Simulation summary

With rev-vdW-DF2, we obtain for a sheet of NbMo2Se6 in Cm (2 layers) a density of states N(E) averaged over approximately EF ± 0.2 eV of 0.485 states/eV per atom.
Calculations on the (010) surface of Nb5Al in Cmmm (13.6 Å film) with BEEF-vdW yield a density of states N(E) averaged over approximately EF ± 0.2 eV of 1.055 states/eV per atom.
With PBEsol, we obtain for the (110) face of In-Ga-Bi compound InGaBi2 in C2/m (8.5 Å film) (remark: doubtful) a density of states N(E) averaged over approximately EF ± 0.2 eV of 0.500 states/eV per atom.
Calculations on the (11-20) face of PtSbSe in P3m1 (11.7 Å film) with BEEF-vdW yield a density of states N(E) averaged over approximately EF ± 0.2 eV of 0.275 states/eV per atom.
Calculations on a (010)-oriented slab of SrRuSi2 (strontium ruthenium silicide) (about 8 Å thick (on the ordered crystal's own axes), with Os for the outermost Ru) with HSE06 yield a density of states N(E) averaged over approximately EF ± 0.2 eV of 0.376 states/eV per atom.
With r2SCAN, we obtain for the (101) face of Ti-Ru-Sn compound Ti4Ru5Sn in P4/mmm (9.0 Å film) a density of states N(E) averaged over approximately EF ± 0.2 eV of 0.411 states/eV per atom.
With LDA, we obtain for the (100) face of Ir-Rh-Zn compound IrRh2Zn in I4/mmm (5.7 Å film) a density of states N(E) averaged over approximately EF ± 0.2 eV of 1.504 states/eV per atom.
Calculations on the Ti-V-Ir compound Ti2V2Ir in I4/mmm with PBEsol yield a density of states N(E) averaged over approximately EF ± 0.2 eV of 0.995 states/eV per atom, a Hill shear modulus of 80.50 GPa, a VRH Young's modulus of 212.5 GPa, a single-crystal elastic constant C11 of 311.1 GPa, a single-crystal elastic constant C12 of 119.5 GPa and a single-crystal elastic constant C13 of 149.6 GPa.
With PBEsol, we obtain for the (110) face of Nb-Ru compound Nb3Ru in Cmcm (10.4 Å film) a density of states N(E) averaged over approximately EF ± 0.2 eV of 0.906 states/eV per atom.
Calculations on the (100) face of Zr-Pd compound ZrPd3 in I4/mmm (7.9 Å film) with SOGGA yield a density of states N(E) averaged over approximately EF ± 0.2 eV of 0.471 states/eV per atom.
Calculations on the (11-20) face of In2AuCoSb2 (indium gold cobalt antimonide) in R-3m (8.9 Å film) with HSE06 yield a density of states N(E) averaged over approximately EF ± 0.2 eV of 0.366 states/eV per atom.
With HSEsol, we obtain for the (11-20) surface of FeCo3Pd2 in P3m1 (6.5 Å film) a density of states N(E) averaged over approximately EF ± 0.2 eV of 0.254 states/eV per atom, a near-EF spin polarization of -12.16 % and a largest atomic spin magnetic moment of 3.336 Bohr magnetons.
With PBEsol, we obtain for VSnO2 (vanadium tin oxide) in R-3m a density of states N(E) averaged over approximately EF ± 0.2 eV of 0.980 states/eV per atom, a mean Fermi speed of 2.100 10⁵ m/s, a near-EF spin polarization of 89.72 %, a single-crystal elastic constant C11 of 145.7 GPa, a single-crystal elastic constant C12 of 156.6 GPa and a single-crystal elastic constant C13 of 82.77 GPa.
With r2SCAN+SOC, we obtain for the (101) face of VMo2B2 (vanadium molybdenum boride) in P4/mbm (6.9 Å film) a density of states N(E) averaged over approximately EF ± 0.2 eV of 0.549 states/eV per atom.
Calculations on the (11-20) face of Sn2AsTe in R3m (4.1 Å film) with r2SCAN+rVV10 yield a density of states N(E) averaged over approximately EF ± 0.2 eV of 0.286 states/eV per atom.
With SOGGA, we obtain for the (001) face of Y-Co-Al compound YCoAl2 in Cmcm (10.5 Å film) a density of states N(E) averaged over approximately EF ± 0.2 eV of 0.643 states/eV per atom.
With r2SCAN, we obtain for the (100) face of Zr2FeSi2 (zirconium iron silicide) in P4/mbm (9.2 Å film) a density of states N(E) averaged over approximately EF ± 0.2 eV of 0.646 states/eV per atom.
Calculations on the Fe-Pt-Ni compound Fe2Pt2Ni5 in C2/m with r2SCAN yield a density of states N(E) averaged over approximately EF ± 0.2 eV of 0.795 states/eV per atom, a near-EF spin polarization of -62.01 % and a largest atomic spin magnetic moment of 3.167 Bohr magnetons.
With PBEsol, we obtain for a (11-20)-oriented slab of Mg-Y-Pt-Al compound MgYPt4Al2 (about 9 Å thick (on the ordered crystal's own axes), with Li for the outermost Mg) a density of states N(E) averaged over approximately EF ± 0.2 eV of 0.457 states/eV per atom.
Calculations on the (11-20) surface of Ag2PdSn in P-6m2 (7.5 Å film) with r2SCAN (remark: doubtful) yield a density of states N(E) averaged over approximately EF ± 0.2 eV of 0.447 states/eV per atom.
Calculations on the Ca-Sc-Pd compound CaSc4Pd5 in P4/mmm with LDA yield a density of states N(E) averaged over approximately EF ± 0.2 eV of 0.592 states/eV per atom.
Calculations on La2NiCuGe2 in P-6m2 with r2SCAN yield a density of states N(E) averaged over approximately EF ± 0.2 eV of 0.554 states/eV per atom.
Calculations on the (010) surface of La2IrPd in P21/m (6.5 Å film) with r2SCAN yield a density of states N(E) averaged over approximately EF ± 0.2 eV of 0.773 states/eV per atom.
With WC, we obtain for a (100)-oriented slab of Pd-Au-Bi compound Pd2Au2Bi (about 14 Å thick (on the ordered crystal's own axes)) a density of states N(E) averaged over approximately EF ± 0.2 eV of 0.497 states/eV per atom.
With r2SCAN+rVV10, we obtain for the (110) face of Ru-Pt compound RuPt in P4/mmm (9.5 Å film) a density of states N(E) averaged over approximately EF ± 0.2 eV of 1.364 states/eV per atom.
With r2SCAN, we obtain for RaN2 in C2/c a density of states N(E) averaged over approximately EF ± 0.2 eV of 0.585 states/eV per atom.
Calculations on the (110) surface of Ba2Pt3 in Cmce (7.3 Å film) with r2SCAN+D3(BJ) yield a density of states N(E) averaged over approximately EF ± 0.2 eV of 0.470 states/eV per atom.
Calculations on the (11-20) face of SrLaTeSe in R3m (8.8 Å film) with PBEsol yield a density of states N(E) averaged over approximately EF ± 0.2 eV of 0.545 states/eV per atom.
Calculations on the (100) face of Sr-Ir-In compound SrIr2In2 in I4/mmm (4.5 Å film) with r2SCAN+SOC (remark: doubtful) yield a density of states N(E) averaged over approximately EF ± 0.2 eV of 0.577 states/eV per atom.
With BLYP, we obtain for the (100) face of Ta-Ni compound Ta2Ni3 in P4/nmm (7.8 Å film) a density of states N(E) averaged over approximately EF ± 0.2 eV of 1.022 states/eV per atom.
Calculations on the (101) surface of Pd4Ni in I4/mmm (8.1 Å film) with MS1 yield a density of states N(E) averaged over approximately EF ± 0.2 eV of 0.839 states/eV per atom, a near-EF spin polarization of -55.65 % and a largest atomic spin magnetic moment of 1.312 Bohr magnetons.
With TM, we obtain for the (010) face of PdNiTe (palladium nickel telluride) in Pnma (7.5 Å film) a density of states N(E) averaged over approximately EF ± 0.2 eV of 0.729 states/eV per atom.